Simulation summary

With r2SCAN, we obtain for the V_N–Cl complex in cubic NTi (space group Fm3̄m) (Cl next to 6 Ti and 12 N) (remark: not checked against measurements; the small cell strains the interstitial, raising its energy) a binding energy Eb between the vacancy and the Cl interstitial (zero-point vibrations omitted, positive if binding is favourable) of 7.02 eV and an interstitial Cl–vacancy binding energy including zero-point energy (positive = attractive) of 7.02 eV. With r2SCAN, we obtain for the V_Al–Cl complex in cubic Al₂Pt (space group Fm3̄m) (Cl next to 4 Pt and 6 Al) (remark: not checked against measurements; a lower, broken-up form of the interstitial isn't counted) a binding energy Eb between the vacancy and the Cl interstitial (zero-point vibrations omitted, positive if binding is favourable) of 2.60 eV and an interstitial Cl–vacancy binding energy including zero-point energy (positive = attractive) of 2.60 eV.